splitting of chemisorbed MoO₂I into adsorbed MoO₂ and an iodine adatom on Si-terminated Mo₃Si(110) / harmonic transition-state theory on RPBE//rev-vdW-DF2 (remark: the saddle is mainly another motion than the bond's breaking) / log10 k_fwd (s⁻¹) at 200 °C: 8.8 / log10 k_fwd (s⁻¹) at 300 °C: 9.6 / log10 k_fwd (s⁻¹) at 400 °C: 10.1 / log10 of the site-normalized backward rate constant in s⁻¹ at unit coverages, 300 °C: 7.3
amorphous Na₂Si₂O₅ with one added Cu atom, E_F = (E_VBM + E_CBM)/2 / DD-PBE0 on r2SCAN geometries (remark: not checked against measurements; a learned potential made the glass) / most stable charge state: 1 e